Calculations on dilute-limit Cu incorporation in Bi1 O7 Ti8 [Cmmm] with r2SCAN (remark: it replaces Bi; with a chemical potential of -0.05 eV for the replaced atom) yield a solution energy referenced to the solute's elemental chemical potential of -0.80 eV.
Calculations on a dilute Sn solute in eta-Mo3Fe3N [Fd-3m] with r2SCAN (remark: it replaces Fe; with a chemical potential of 0.0 eV for the replaced atom) yield a solution energy referenced to the solute's elemental chemical potential of 0.37 eV.